Calculated properties

Compound	Space group	Case	Method	Result
Mg6CdZnO8	P4/mmm	Mg vacancy, site 1a at 0 0 0, in the growth that favours it most	r2SCAN with HSE06 band edges	defect formation energy E^f for a mid-gap Fermi level -0.73 eV
(102) C14H14Cl2N4Pb surface	P2/c	terminated by H over H and CH2Cl, from the bulk band edges	hybrid DFT (HSE06)	electron affinity 3.23 eV